Simulation summary

Formula, Case, Functional, Remark, CBM depth below vacuum [eV]
NaSbSeTe, 2D sheet, HSEsol, -, 4.36
SiP, "2D sheet, under an in-plane biaxial strain of +2%", HSE06@PBE, -, 3.78
Ge2SSe, "sheet, +2% biaxial strain in its plane", GGA-PBEsol, -, 3.50
CuTe₂Cl, 2D sheet, GGA-PBE, -, 4.25
Sc₂PCl₂I, 2D sheet, GGA-PBEsol, -, 3.77
SnO (tin oxide), "2D sheet, under an in-plane biaxial strain of -0.8%", GGA-PBE, -, 2.92
Ge₄NF₄Cl, 2D sheet, GGA-PBE, doubtful, 1.85
AuBr (gold bromide), "2D sheet, under an in-plane biaxial strain of +2%", PBE0@PBE, -, 2.50
Ge₂PBr, "2D sheet, under an in-plane biaxial strain of -1.2%", r2SCAN meta-GGA, -, 4.28
ZrSnS₄ (zirconium tin sulfide), "2D sheet, under an in-plane biaxial strain of +1%", HSE06@PBE, -, 6.11
PtSn2S6, sheet, WC, -, 4.91
Hf₂TeSeS₂, "2D sheet, under an in-plane biaxial strain of +1.5%", WC, -, 4.91
InI (indium iodide), "2D sheet, under an in-plane biaxial strain of +1.6%", r2SCAN meta-GGA, -, 2.61
ZrSe2, sheet, HSE06 hybrid DFT, -, 4.95
In2GaAlSe6, "sheet, +6% biaxial strain in its plane", GGA-PBEsol, -, 4.74
ZrS2, "sheet, +1.5% biaxial strain in its plane", r2SCAN meta-GGA, -, 5.15
GaTe (gallium telluride), 2D sheet, r2SCAN meta-GGA, -, 3.41
ordered W₀.₅Mo₀.₅S₂, "2D sheet, uniaxial ΔL/L0 = +1.5% along the in-plane direction orthogonal to a shortest lattice vector", HSE06 hybrid DFT, -, 4.18
MoSe2, "sheet, +2% biaxial strain in its plane", r2SCAN meta-GGA, -, 4.34
ordered Mg₀.₅Cd₀.₅Cl₂, "2D sheet, uniaxial ΔL/L0 = +1% along the in-plane direction orthogonal to a shortest lattice vector", HSE06 hybrid DFT, -, 3.03
GaSe (gallium selenide), "2D sheet, +3% in-plane uniaxial strain perpendicular to the shortest lattice vector, other dimensions fixed", r2SCAN+D3(BJ)-ATM, -, 3.81
Mo₃S₄Se₂, 2D sheet, HSE06 hybrid DFT, doubtful, 3.76
MoS₃ (molybdenum sulfide), 2D sheet, GGA-PBEsol, -, 5.55
HfSe₂ (hafnium selenide), "2D sheet, under an in-plane biaxial strain of +1.6%", HSE06@PBE, -, 4.55
MoSSe, 2D sheet, GGA-PBEsol, doubtful, 4.37
Mg2GeBr6, sheet, GGA-PBEsol, -, 3.33
MoS₂ (molybdenum sulfide), "2D sheet, under an in-plane biaxial strain of +4.5%", HSE06 hybrid DFT, -, 4.80
Bi2Se3, sheet, GGA-PBE, -, 4.54
ordered TiS₁.₅Se₀.₅, "2D sheet, -1% uniaxial strain along the shortest lattice vector", r2SCAN meta-GGA, -, 5.81
ordered WS₁.₅Se₀.₅, 2D sheet, HSE06 hybrid DFT, doubtful, 3.25
ordered HfS₁.₅Se₀.₅, 2D sheet, HSE06@PBE, -, 4.70
Sn₃HfSe₆S₂, 2D sheet, optB86b-vdW, -, 5.91